First-principles data

Ni1 O7 W2 (space group Pnna) by r2SCAN+U+rVV10 -> E_f -1.98 eV atom⁻¹